formula	space group	functional	remark	formation enthalpy [eV/atom]
Ga2GeSe5	Cmcm	DFT (r2SCAN)	-	-0.31
YCo2Ga2	I4/mmm, tetragonal	RPA@r2SCAN	-	-0.42
Al3B4N6As	R3m, rhombohedral	MS-PBEl	-	-0.65
NbFe2Al	P4/mmm, tetragonal	RPA@PBEsol	doubtful: it includes the strain energy of another functional's geometry	-0.23